When a surface O atom (bonded to Si, and to Hf of the adsorbate; 0.3 Å below the adsorbate-free surface's top heavy atom) beside the adsorbed product of the step O-HfCl(OH)2* + H2O → O-Hf(OH)3* + HCl (earlier: HfCl4 binds at O-H and loses Cl as HCl, then H2O replaces the grafted group's Cl with OH, releasing HCl (twice)) on α-cristobalite SiO2(101) with 4.9 single silanols per nm² (coverage 0.61 per nm²) is calculated with HSE06 ΔSCF on r2SCAN+rVV10 geometries (remark: its lab check passed, but had no case like this; the product may have lower forms), the O 1s BE (vs. E_vac of the adsorbate-free surface, one-point calibration to experiment) is 537.17 eV and the O 1s binding energy shift relative to the substrate peak is -0.78 eV.